Calculated properties

Crystal & System & Theory & Remark & Result \\
\hline
non-defective In–O linkage near the a-SiO$_2$/a-InGaZnO$_4$ heterointerface (model 2) & 0.4 Å into the amorphous SiO2 from interface 1, total charge 0, reaction: among the atoms of In-O + HCl, a step that breaks In-O, In-O and In-O and forms In-O, In-O, In-Cl and Zn-O & r2SCAN meta-GGA & one path at one site in one model; an end point may not be fully relaxed; may include a change elsewhere in the stack; not checked against measurements & formation energy of the initial state from the neutral site and gas-phase HCl 0.79 eV; relative energy of the final state (zero: separated neutral site and HCl gas molecule) 0.82 eV \\
a regular Si-Si bond near the interface of SiO2 on Si(001) & 0.2 Å into the amorphous SiO2 from interface 2, total charge 0, reaction: Si-Si + HCl → Si-Cl + H-Si & RPBE & one path at one site in one model; an end point may not be fully relaxed; not checked against measurements & formation energy of the initial state from the neutral site and gas-phase HCl 0.97 eV \\
an O vacancy near the interface of HfO2/SiO2 on Si0.75Ge0.25(001) strained to Si & 0.3 Å into the Si0.75Ge0.25 from interface 1, the upper (001) face of Si0.75Ge0.25 against SiO2, total charge 0, reaction: among the atoms of Si-Si + HCl, a step that breaks Si-Si and O-H and forms Si-H and Si-H & HISS & one path at one site in one model; not checked against measurements & formation energy of the initial state from the neutral site and gas-phase HCl -0.94 eV \\
oxygen vacancy (V_O) in the vicinity of the Si$_4$O$_5$N$_2$/Si(001) interface & 0.3 Å into the amorphous Si4O5N2 from interface 1, total charge 0, reaction: Si-Si + HCl → Si-Cl + H-Si & HISS & one path at one site in one model; not checked against measurements & formation energy of the initial state from the neutral site and gas-phase HCl -0.03 eV; ΔE$_{TS}$ vs. neutral site + HCl(g) 1.83 eV; relative energy of the final state (zero: separated neutral site and HCl gas molecule) -0.12 eV \\
O vacancy near the interface of HfO$_2$/SiO$_2$ on Si(001) & 0.3 Å into the Si from interface 1, the upper (001) face of Si against SiO2, total charge 0, reaction: among the atoms of Si-Si + HCl, a step that breaks Si-Si, Hf-Cl and O-H and forms Si-H, Si-Cl and Si-H & RPBE & one path at one site in one model; an end point may not be fully relaxed; not checked against measurements & formation energy of the initial state from the neutral site and gas-phase HCl -0.26 eV \\